DLPNO-CCSD(T)/CBS//B3LYP-D4 plus ωB97M-V/SMD solvation run on Si–Cl bond cleavage in SiH3-Cl by HF2⁻ in aqueous solution, 1 M etchant, 3 more waters treated explicitly, associative channel (remark: this method missed its lab check; no saddle was found, so a constrained structure stands in for it) finished: Gibbs energy at 25 °C of the second transition state, where the silicon–chlorine bond breaks, referenced to infinitely separated reactants = -18.1 kJ/mol